(CH$_{4}$ON$_{2}$)$_{2}$(As$_{4}$O$_{6}$) (P4$_{2}$/nmc) by HSE06+D3 -> volume 15.2 Å³ per atom
OsLa$_{3}$O$_{7}$ (Cmcm) by r2SCAN -> net magnetic moment 0.00 μB per atom